First-principles data

At the optB88-vdW//rev-vdW-DF2 level, SiHCl3 adsorbed on Si-terminated tetragonal MoSi2(112) (remark: the same calculation in rev-vdW-DF2 missed its lab check) shows an adsorption energy (negative if bound) of -0.50 eV and a formation energy (against HCl(g), SiH4(g) and H2(g)) of -3.00 eV. At the CCSD(T)-corrected RPA+rSE//r2SCAN+rVV10 level, AlMe3 adsorbed on 4H-SiC(0001), with one OH on each top Si atom (coverage 1.02 per nm², intact) (remark: not checked against measurements; an idealized termination; counts from the monomer, though the vapour can be largely dimers) shows an adsorption energy (negative if bound) of -0.70 eV. At the RPBE//rev-vdW-DF2 level, Al(MeCp)(CH3)2 adsorbed on Al/Sc-terminated Al3Sc(111) (remark: the same calculation in rev-vdW-DF2 missed its lab check; some starts fell apart, so it may be short-lived) shows an adsorption energy (negative if bound) of -0.03 eV and a formation energy (against Al(s), CH4(g) and H2(g)) of 8.56 eV. According to RPA@PBEsol//r2SCAN+rVV10, NH3 adsorbed on the clean β-Si3N4(0001) surface (associative (non-dissociative) adsorption at 0.67 nm⁻²) (remark: not checked against measurements; the surface is metastable, as it has a lower form) has an adsorption energy (negative if bound) of -2.72 eV. At the HSE06-D3//r2SCAN+rVV10 level, H2O adsorbed on hydroxylated anatase TiO2(001), with 4.7 terminal OH per nm² (coverage 0.78 per nm², intact) (remark: not checked against measurements; the real surface's reconstruction is left out) shows an adsorption energy (negative if bound) of -0.69 eV. At the ωB97M-V//r2SCAN+rVV10 level, MoOCl4 adsorbed on dehydrated a-SiO2 with strained, exposed Si sites and a free OH density of 1.4 nm⁻² (associative (non-dissociative) adsorption at 0.69 nm⁻²) (remark: the same calculation in r2SCAN+rVV10 missed its lab check; one small patch, and a learned potential made the glass; the surface is metastable, as it has a lower form; at best metastable, as a reacted form is lower in r2SCAN+rVV10) shows an adsorption energy (negative if bound) of -0.88 eV. According to optB88-vdW//rev-vdW-DF2, RhF6 on the mixed aluminum/rhodium-terminated RhAl (110) surface (remark: the same calculation in rev-vdW-DF2 missed its lab check; some starts fell apart, so it may be short-lived) has an adsorption energy (negative if bound) of -5.74 eV and a formation energy (against Rh(s), HF(g) and H2(g)) of 1.20 eV. According to rev-vdW-DF2//r2SCAN+rVV10, BMe3 adsorbed on Si(100)-(2×1), with one Cl on each dimer atom (associative (non-dissociative) adsorption at 0.85 nm⁻²) (remark: not checked against measurements) has an adsorption energy (negative if bound) of -0.25 eV. According to HSE06-D3//r2SCAN+rVV10, MoF6 on H-terminated Si0.5Ge0.5(100)-(2×1), with one H per dimer atom (associative (non-dissociative) adsorption at 0.82 nm⁻²) (remark: not checked against measurements; the program warned about an electronic state; the gap nearly closes, so it's sensitive to the cell and method; one random arrangement of the alloy; at best metastable, as a reacted form is lower in r2SCAN+rVV10) has an adsorption energy (negative if bound) of -0.59 eV. At the r2SCAN+rVV10 level, GaMe3 adsorbed on AlN(0001), with NH2 on three in four of the top Al atoms and NH3 on the rest (associative (non-dissociative) adsorption at 1.00 nm⁻²) (remark: not checked against measurements; the slab has an unscreened polarization field) shows an adsorption energy (negative if bound) of -0.83 eV. At the RPA+rSE@PBEsol//r2SCAN+rVV10 level, the NH3 adsorption complex on OH-covered amorphous Al2O3, with 7.2 OH groups/nm² (associative (non-dissociative) adsorption at 0.90 nm⁻²) (remark: not checked against measurements; one small patch, and a learned potential made the glass; the surface is metastable, as it has a lower form) shows an adsorption energy (negative if bound) of -1.21 eV. According to RPBE//rev-vdW-DF2, CH3CH(CH3)OH* on Mo(110) (remark: the same calculation in rev-vdW-DF2 missed its lab check) has an adsorption energy (negative if bound) of -0.13 eV and a formation energy (against CH4(g), H2O(g) and H2(g)) of 2.46 eV. At the HSE06-D3//r2SCAN+rVV10 level, atomic N adsorbed on amorphous HfO2 with 6.7 F per nm² (surface concentration 0.84E14 cm-2) (remark: not checked against measurements; one small patch, and a learned potential made the glass; the surface is metastable, as it has a lower form; a bond of the surface opens) shows an adsorption energy (negative if bound) of -1.71 eV and an adsorption energy (against half a free N2 molecule) of 3.20 eV. According to r2SCAN+rVV10//rev-vdW-DF2, SiClF3 on the mixed nickel/silicon-terminated NiSi (111) surface (remark: the same calculation in rev-vdW-DF2 missed its lab check) has an adsorption energy (negative if bound) of -0.32 eV and a formation energy (against HF(g), SiH4(g), HCl(g) and H2(g)) of -5.30 eV. At the rev-vdW-DF2//r2SCAN+rVV10 level, PH3 on freestanding 1L-WS2 (associative (non-dissociative) adsorption at 0.72 nm⁻²) (remark: not checked against measurements) shows an adsorption energy (negative if bound) of -0.18 eV. At the vdW-DF2 level, MeSO3H adsorbed on Ru(0001), with a full layer of H in fcc hollows (associative (non-dissociative) adsorption at 0.99 nm⁻²) (remark: not checked against measurements) shows an adsorption energy (negative if bound) of -0.35 eV. At the rev-vdW-DF2 level, AlBrI2 adsorbed on the Al-terminated (110) surface of γ-TiAl (remark: this method missed its lab check; some starts fell apart, so it may be short-lived) shows an adsorption energy (negative if bound) of -2.26 eV and a formation energy (against Al(s), HBr(g), HI(g) and H2(g)) of -5.06 eV. At the r2SCAN+rVV10 level, In(NMe2)3 adsorbed on bare wurtzite ZnO(10-10) (associative (non-dissociative) adsorption at 0.54 nm⁻²) (remark: not checked against measurements; counts from the monomer, though the vapour can be largely dimers) shows an adsorption energy (negative if bound) of -4.50 eV. According to r2SCAN+rVV10, BuSH adsorbed on a free monolayer of MoS2 (associative (non-dissociative) adsorption at 0.72 nm⁻²) (remark: not checked against measurements) has an adsorption energy (negative if bound) of -0.48 eV. At the vdW-DF2 level, the aniline/Pt(111) adsorption system with a clean substrate surface (associative (non-dissociative) adsorption at 0.94 nm⁻²) (remark: the same calculation in r2SCAN+rVV10 missed its lab check) shows an adsorption energy (negative if bound) of -0.64 eV. At the HSE06-D3//r2SCAN+rVV10 level, AlMe2(OiPr) adsorbed on hydroxylated hexagonal La2O3(0001), with 10.0 OH per nm² (associative (non-dissociative) adsorption at 0.83 nm⁻²) (remark: not checked against measurements; one of several forms of this termination; counts from the monomer, though the vapour can be largely dimers; the surface is metastable, as it has a lower form) shows an adsorption energy (negative if bound) of -3.14 eV. At the r2SCAN+rVV10 level, CO2 on an otherwise clean Ni(111) surface (associative (non-dissociative) adsorption at 1.20 nm⁻²) (remark: this method missed its lab check) shows an adsorption energy (negative if bound) of -0.26 eV. At the r2SCAN+rVV10//rev-vdW-DF2 level, SiCl3CH3* on Cu(111) (remark: the same calculation in rev-vdW-DF2 missed its lab check) shows an adsorption energy (negative if bound) of -0.54 eV and a formation energy (against CH4(g), SiH4(g), HCl(g) and H2(g)) of -3.03 eV. According to RPBE//rev-vdW-DF2, Al(CH3CH(CH3)O)Cl2 adsorbed on Al-terminated Al3Ti(110) (remark: the same calculation in rev-vdW-DF2 missed its lab check) has an adsorption energy (negative if bound) of -1.47 eV and a formation energy (against Al(s), CH4(g), H2O(g), HCl(g) and H2(g)) of -1.48 eV. According to r2SCAN+rVV10, SiH4 on the clean C(100) (2×1) surface, dimers symmetric (associative (non-dissociative) adsorption at 0.99 nm⁻²) (remark: this method missed its lab check; a lower magnetic state wasn't used; at best metastable, as a reacted form is lower in r2SCAN+rVV10) has an adsorption energy (negative if bound) of -0.26 eV. According to r2SCAN+rVV10, ethyl mercaptan adsorbed on a bare GaN(10-10) surface (associative (non-dissociative) adsorption at 1.01 nm⁻²) (remark: not checked against measurements; at best metastable, as a reacted form is lower in r2SCAN+rVV10) has an adsorption energy (negative if bound) of -1.31 eV. At the r2SCAN+rVV10//rev-vdW-DF2 level, HCl adsorbed on Al-terminated RuAl(100) precovered with 20.5 O per nm² (1.07 nm² cell) (remark: the same calculation in rev-vdW-DF2 missed its lab check on clean surfaces; the surface itself rearranges; the layer has a lower arrangement that the search missed; may include a further rebuilding of the surface) shows an adsorption energy (negative if bound) of -0.47 eV and a change in adsorption energy from the clean surface (positive if weaker) of -0.17 eV. At the RPBE//rev-vdW-DF2 level, SiO* on Rh(111) (remark: the same calculation in rev-vdW-DF2 missed its lab check) shows an adsorption energy (negative if bound) of -2.49 eV and a formation energy (against H2O(g), SiH4(g) and H2(g)) of -1.13 eV. According to vdW-DF2, trimethylchlorosilane (TMCS) adsorbed on clean Ir(111) (associative (non-dissociative) adsorption at 0.98 nm⁻²) (remark: the same calculation in r2SCAN+rVV10 missed its lab check; at best metastable, as a reacted form is lower in r2SCAN+rVV10) has an adsorption energy (negative if bound) of -0.46 eV. According to RPA+rSE@PBEsol//r2SCAN+rVV10, H2O adsorbed on bare InP(110) (coverage 0.68 per nm², intact) (remark: this method missed its lab check) has an adsorption energy (negative if bound) of -0.90 eV. According to rev-vdW-DF2//r2SCAN+rVV10, SiMe4 adsorbed on bare β-Ga2O3(010) (associative (non-dissociative) adsorption at 0.73 nm⁻²) (remark: not checked against measurements; the surface is metastable, as it has a lower form) has an adsorption energy (negative if bound) of -0.65 eV. According to rev-vdW-DF2//r2SCAN+rVV10, Ru(EtCp)2 adsorbed on Ge(100)-(2×1), with one H on each dimer atom (associative (non-dissociative) adsorption at 0.78 nm⁻²) (remark: not checked against measurements) has an adsorption energy (negative if bound) of -0.59 eV.